Simulation summary

lithium hexafluoroferrate(III) (space group P-31m, No. 162) / LDA / cell parameter a 4.748 Å / unit cell dimension c 4.755 Å